DFT-r2SCAN predicts that an added Sn atom in ZrB2 (P6/mmm) (having taken the site of one B, which it pushed off) has a local magnetic moment on Sn of 0 μ_B, a relaxation volume of 32.2 Å3, a nearest Sn–B separation of 2.13 Å and a nearest Sn–Zr separation of 2.68 Å.